Calculated properties

Within ωB97M-V/SMD//B3LYP-D4, the fifth transition state in the aqueous cleavage of the Si-O bond of SiF3-OZr(OH)3 (a cluster model of a silicate of Zr) by HF (3 further explicit waters, etchant at 1 mol/L, associative path; at this point: Si-O breaks) is found to have a Wiberg index of the scissile Si–O bond to the leaving group of 0.09, an intrinsic atomic orbital partial charge on the central silicon atom of 2.03 e and a leaving-oxygen IAO charge of -0.83 e. Within ωB97M-V/SMD//B3LYP-D4, the second transition state (TS2) in the mechanism by which HF cleaves the Si–O bond of Si(OH)F2-OSiH3 (a cluster representing SiO2) in water (6 further explicit waters, etchant at 1 mol/L, associative path; at this point: H transfer) is found to have a Wiberg index of the scissile Si–O bond to the leaving group of 0.45, an intrinsic atomic orbital partial charge on the central silicon atom of 2.01 e and a leaving-oxygen IAO charge of -0.89 e. Within ωB97M-V/SMD//B3LYP-D4, the fourth transition state in the aqueous cleavage of the Si-O bond of Si(OH)F2-OH by water (3 further explicit waters, in pure water, associative path; at this point: Si-O breaks) (remark: the vibrations don't confirm a saddle) is found to have a Wiberg index of the scissile Si–O bond to the leaving group of 0.18, an intrinsic atomic orbital partial charge on the central silicon atom of 2.01 e and a leaving-oxygen IAO charge of -0.77 e. the second transition state (TS2) in the mechanism by which H3PO4 cleaves the Si–O bond of SiF3-OSi(OH)3 (a cluster representing SiO2) in water (6 further explicit waters, etchant at 1 mol/L, associative path; at this point: Si-O forms) was studied in ωB97M-V/SMD//B3LYP-D4, where its Wiberg index of the scissile Si–O bond to the leaving group equals 0.67, its intrinsic atomic orbital partial charge on the central silicon atom equals 2.00 e, its leaving-oxygen IAO charge equals -1.02 e and its Wiberg bond index (WBI) for the incipient Si–O bond equals 0.06.